HSE03 gives orthorhombic Rh2Ni3 in #71 (-1.5% (100) biaxial strain) a magnetic moment per atom of 1.05 μB/atom.
r²SCAN predicts that monoclinic Na2CaSnSTe3 in #8 (+3% (100) biaxial strain) has a minimum optical phonon frequency ω_min at the Γ point (imaginary modes negative) of 33.26 1/cm, a direction-averaged optical dielectric constant of 4.473 and a long-wavelength index of refraction (isotropic average) of 2.115.
GGA-PBEsol predicts that Rb2AgAlCl6 in Fm-3m has a volume of 24.9 A^3/atom.
GGA-PBEsol gives CaCu4In in F-43m (+1.5% uniaxial strain along [001]) a volume of 15.2 A^3/atom.
GGA-PBEsol predicts that cubic VRuIrGa in #216 (pressure: 1.5 GPa) has an electronic density of states near the Fermi level (within about 0.2 eV) of 0.990 states/eV per atom, a mean carrier speed at the Fermi energy of 1.630 10⁵ m/s, a degree of spin polarisation around EF of 75.98 % and a maximum site-projected spin moment of 0.910 μB.
PET-OMAD-S (machine-learned potential) gives orthorhombic Ga3AlAs2Bi2 in #35 a heat of formation of -0.08 eV per atom.
PBEsol+DMFT gives SrNiAuCd in R3m a largest local d moment surviving at long times in the paramagnet of 0.114 μB, a highest instantaneous on-site magnetic moment of the d electrons of 0.898 μB and a quasiparticle mass enhancement of 1.275.
r2SCAN+SOC predicts that trigonal Pt2Zn2Sn in #164 has an electronic density of states near the Fermi level (within about 0.2 eV) of 0.371 states/eV per atom.
vdW-DF-cx predicts that cubic SrLaAgSn in #216 has a heat of formation of -0.57 eV per atom.
r²SCAN gives monoclinic KRbLaYTe4 in #10 (-0.8% (001) biaxial strain) a minimum optical phonon frequency ω_min at the Γ point (imaginary modes negative) of 47.98 1/cm.
rVV10+SOC gives InGa3PSb3 in P3m1 a minimum optical phonon frequency ω_min at the Γ point (imaginary modes negative) of 26.85 1/cm.
mBEEF predicts that monoclinic ScGaAl2N4 in #6 (pressure: 4 GPa) has a volume of 11.3 A^3/atom.
HSE predicts that In4As2PSb in I-4 (-1% biaxial strain in the (001) plane) has a calculated lowest direct bandgap of 0.485 eV, a strain energy of 1.550 meV atom⁻¹ and a mean biaxial stress (tension positive) of -0.818 GPa.
LDA predicts that monoclinic Ca6S5 in #12 (remark: doubtful: it includes the strain energy of another functional's geometry) has a heat of formation of -2.08 eV per atom.
LDA gives cubic AuCu7 in #225 a calculated band gap Eg of 0.00 eV.
HSEsol gives TaTi2AlB in P4/mmm an electronic density of states near the Fermi level (within about 0.2 eV) of 0.418 states/eV per atom, a polycrystalline shear modulus in the Voigt-Reuss-Hill approximation of 114.4 GPa, an E_Hill of 280.2 GPa, a c11 of 365.3 GPa, a c12 of 52.44 GPa and a c13 of 70.01 GPa.
HSE gives hexagonal MoW3N8 in #187 a calculated band gap Eg of 1.54 eV.
GGA-PBEsol predicts that orthorhombic TiNbCo4Al2 in #25 (remark: doubtful: the average over energy may be far from the value at the Fermi level itself, and can even change the other way) has an electronic density of states near the Fermi level (within about 0.2 eV) of 0.963 states/eV per atom.
vdW-DF-cx predicts that Cs2BiOF5 in I4mm (on the lattice of Cs2VOF5) has a calculated lowest direct bandgap of 0.928 eV.
MS2 gives cubic Cs2RbIrCl6 in #225 (remark: doubtful: it includes the strain energy of another functional's geometry) a heat of formation of -1.53 eV per atom.
GGA-PBEsol predicts that tetragonal MnRu in #123 has a mass density of 10.60 g cm⁻³, an average nearest-neighbor distance of 2.574 angstrom, an a-axis lattice constant of 2.608 angstrom, a c of 3.592 angstrom and a mean Ru-site bond distance (CN = 12) of 2.586 angstrom.
r²SCAN gives Na2LaO6I in R-3 an electron effective mass m* of 0.80 m0.
GGA-PBEsol gives cubic BeHg3S4 in #215 a highest Γ-point phonon frequency of the simulation cell of 480.5 1/cm, a Poisson's ratio (Voigt–Reuss–Hill average) of 0.348, an aggregate compressional wave velocity VP of 3.757 km s⁻¹, a polycrystalline transverse sound velocity of 1.812 km s⁻¹ and a ΘD (elastic) of 216.6 K.
GGA-PBEsol gives NaLiBe2Sb2 in P-3m1 (+3.6% uniaxial strain along [11-20]) a volume of 19.8 A^3/atom.